DFT results

Bi_Ga in AlGa₃P₄ (space group P4̄3m, no. 215) (chemically ordered alloy) was studied in HSE06 hybrid DFT, where its distance from the Bi atom to its nearest neighbour, P (charge +2) equals 2.55 Å, its displacement of the Bi atom from the lattice site (charge +2) equals 0.00 Å, its distance from the Bi atom to its nearest neighbour, P (charge +1) equals 2.63 Å, its displacement of the Bi atom from the lattice site (charge +1) equals 0.01 Å, its distance from the Bi atom to its nearest neighbour, P (charge 0) equals 2.69 Å and its displacement of the Bi atom from the lattice site (charge 0) equals 0.01 Å.